elementary step HCOOH* → COOH* + H* over Ru(0001) in the presence of 1.3 adsorbed PhEt molecules per nm², 1.59 nm² cell, PhEt: ethylbenzene by rev-vdW-DF2 => r(C···H) of the scissile bond in the transition structure 1.38 Å, ν‡ (magnitude of the imaginary frequency, fixed slab) 430 1/cm, net Bader charge of the adsorbate at the transition state -0.64 e, E_ZPE(TS) − E_ZPE(IS) -0.13 eV